Simulation summary

Al2WO6 (P4_2/mnm, no. 136); r2SCAN meta-GGA; clamped-ion dielectric constant ε∞ for polaron modeling 4.49; ε_static (polaron model input) 19.4; mean longitudinal optical phonon energy ħω_LO 95 meV
rock-salt strontium oxide (Fm-3m, no. 225); r2SCAN meta-GGA; clamped-ion dielectric constant ε∞ for polaron modeling 3.52; ε_static (polaron model input) 17.0; mean longitudinal optical phonon energy ħω_LO 58 meV
Be6BPO4N4 (Pmn21); perturbation theory for the dielectric response (r²SCAN); clamped-ion dielectric constant ε∞ for polaron modeling 3.63
Lu2Ti6O15 (Cmmm); r2SCAN meta-GGA; clamped-ion dielectric constant ε∞ for polaron modeling 5.89